Computed values

With PET-OMAD-S (machine-learned potential), we obtain for PtNiSi2 (Pmn21) (-1.2% biaxial strain in the (010) plane) a strain energy per atom of 2.410 meV/atom and an average in-plane normal stress (+ tensile, − compressive) of -2.495 GPa.
Calculations on Ga4AsPSb2 (Pm, no. 6) with PBE+D3 (remark: doubtful: the cell isn't fully relaxed) yield a formation energy per atom of -0.3 eV/atom.
With DFT-r2SCAN, we obtain for Ca2NF (P-3m1) an electron effective mass of 0.39 m_0.
With DFT-PBE, we obtain for tetragonal strontium molybdate(VI) (+3% axial strain along [001] at fixed cross-section) a theoretical minimum direct band gap of 3.719 eV.
Calculations on MoRe (R-3m, no. 166) with DFT-PBE yield a formation energy per atom of 0.2 eV/atom.
With PW91, we obtain for Cd4HgSe5 (R3m) a theoretical minimum direct band gap of 0.147 eV.
Calculations on TiCuAl (I4mm, no. 107) (at the lattice parameters of NiCuAl) with DFT (LDA) yield a density of states within about 0.2 eV of the Fermi energy of 0.649 states/eV per atom and a Fermi velocity averaged over the Fermi surface of 3.024 10⁵ m/s.
With DFT-PBE, we obtain for a sheet of VSeTe (on the lattice of MoSeTe) a conduction band minimum below the vacuum level of 5.0 eV.
Calculations on AgAuSe (Cmcm, no. 63) with DFT-PBEsol yield a formation energy per atom of 0.1 eV/atom.
With mBJ, we obtain for Al5P3As2 (I-4m2) a theoretical minimum direct band gap of 2.313 eV.
Calculations on Ta2NbMoP4 (P3m1, no. 156) ((0001) plane strained biaxially by +4.5%, remaining dimensions unchanged) with LDA (VWN) yield a theoretical VBM–CBM gap of 0.0 eV.
Calculations on ilmenite zinc tin trioxide with PET-OMat-S (machine-learned potential) yield a V/N of 12 Å^3/atom.
Calculations on VNBr (Cmmm, no. 65) (external pressure of 6 GPa) with DFT-r2SCAN yield a V/N of 15 Å^3/atom.
With DFT-r2SCAN, we obtain for YSc2N3 (P21/m, no. 11) a crystal density of 4.872 g cm⁻³, a mean nearest-neighbor separation of 2.266 Å, an a-axis length of 5.702 Å, a unit-cell edge length b of 3.284 Å, a c lattice constant of 8.040 Å and a lattice parameter β (conventional cell) of 90.00 deg.
With DFT-PBEsol, we obtain for CaMgF4 (Cmmm, no. 65) (+3.6% axial strain along [100] at fixed cross-section) a theoretical VBM–CBM gap of 6.5 eV.
Calculations on HfPtSe4 (P2/m) with r²SCAN+D3(BJ) yield a crystal density of 8.144 g cm⁻³, a mean nearest-neighbor separation of 2.565 Å, an a-axis length of 6.069 Å, a unit-cell edge length b of 3.740 Å, a c lattice constant of 6.196 Å and a lattice parameter β (conventional cell) of 91.57 deg.
With MACE-MPA-0 (machine-learned potential), we obtain for KAsGeO (R3m) (remark: doubtful: it relaxed to a cell whose proportions differ from the given one's by over 8%) a modulus of rigidity (Hill average) of 3.33 GPa, a polycrystalline Young's modulus (Hill) of 9.15 GPa, an elastic stiffness c11 of 18.20 GPa, an elastic stiffness c12 of 4.34 GPa, an elastic stiffness c13 of 8.14 GPa and an elastic stiffness c33 of 38.70 GPa.
With DFT (LDA), we obtain for lanthanum tritelluride (Cmcm, no. 63) (-1% uniaxial strain parallel to [010]) a density of states within about 0.2 eV of the Fermi energy of 0.276 states/eV per atom, a strain energy per atom of 0.496 meV/atom and a tension-positive uniaxial stress of -0.521 GPa.
Calculations on Ti5MoC6 (C2/m) with DFT-PBE yield a density of states within about 0.4 eV of the Fermi energy of 0.291 states/eV per atom.
With PET-MAD-S 1.6 (machine-learned potential), we obtain for VWCN (Pmn21) a formation energy per atom of -0.7 eV/atom.
With DFT-PBE, we obtain for KCo2Hg9 (P6/mmm, no. 191) (+2% axial strain along [1-100] at fixed cross-section) a density of states within about 0.4 eV of the Fermi energy of 0.737 states/eV per atom, a spin polarization near the Fermi level of -47.93 %, a highest spin magnetic moment among all atomic sites of 1.330 μ_B, a strain energy per atom of 1.400 meV/atom and a tension-positive uniaxial stress of 0.891 GPa.
With DFT-PBE, we obtain for Ba2ZrTiO6 (P4/mmm) (-2.25% biaxial strain in the (001) plane) a strain perpendicular to the (001) plane of 1.524 %.
Calculations on a two-dimensional structure of ordered W0.5Mo0.5S2 with DFT-r2SCAN yield a hole effective mass mh* harmonically averaged over directions of 2.419 m_0.
With rigid-ion Morse (force field), we obtain for Ti3GeO8 (Cmmm, no. 65) (biaxially strained by +1.2% in the (010) plane) a strain energy per atom of 4.960 meV/atom and an average in-plane normal stress (+ tensile, − compressive) of 6.353 GPa.
With DFT-PBEsol, we obtain for Sr3HfTi2O9 (P4/mmm, no. 123) a hole effective mass mh* harmonically averaged over directions of 1.401 m_0.
With DFT (LDA), we obtain for WMoGeSi3 (Cm, no. 8) ((001) plane strained biaxially by +3%, remaining dimensions unchanged) a density of states within about 0.2 eV of the Fermi energy of 0.163 states/eV per atom.
With DFT-r2SCAN, we obtain for Na2NiCl4 (I41/amd, no. 141) (NM calculation) an energy with respect to the ferromagnetically initialized state of 731.6 meV per Ni atom.
Calculations on ordered Ga0.5Al0.5N (P3m1, no. 156) (-1.5% uniaxial strain parallel to [1-100]) with DFT-PBEsol yield an a-axis length of 3.115 Å, a c lattice constant of 5.108 Å, a crystal density of 4.777 g cm⁻³, a mean nearest-neighbor separation of 1.903 Å, a shortest center-to-vertex distance in the Ga coordination polyhedron of 1.925 Å and a distance from gallium to the furthest atom in its first coordination sphere of 1.958 Å.
With MACE-MPA-0 (machine-learned potential), we obtain for Pb3Zr2TiO9 (Pm) (+1.6% biaxial strain in the (010) plane, other dimensions held) a strain energy per atom of 4.979 meV/atom and an average in-plane normal stress (+ tensile, − compressive) of 3.216 GPa.
With DFT-PBEsol, we obtain for In4GaSbAs4 (I4mm) (remark: doubtful) a density of states within about 0.2 eV of the Fermi energy of 0.461 states/eV per atom.
Calculations on ZB gallium monoarsenide with TPSS yield a formation energy per atom of -0.3 eV/atom. Measurements on it find a formation enthalpy of -71 kJ/mol (298 K).
With DFT-PBE, we obtain for HfV3Si8 (Amm2, no. 38) (at the lattice parameters of HfTi3Si8) a density of states within about 0.4 eV of the Fermi energy of 0.588 states/eV per atom.